Calculated properties

- LiBa2AlSi2 (Imm2): DFT (r2SCAN) volume 28.4 Å³ per atom
- AlH8PO8 (I-4c2): r2SCAN+rVV10 volume 9.4 Å³ per atom
- HgYRbTe3 (Cmcm): DFT (r2SCAN) density 5.79 g/cm³, energy above competing phases 1 meV/atom, cohesive energy 3.20 eV/atom
- BiIr3Zr3Sb2 (P3m1): r2SCAN+D4 density 11.26 g/cm³, energy above competing phases 1 meV/atom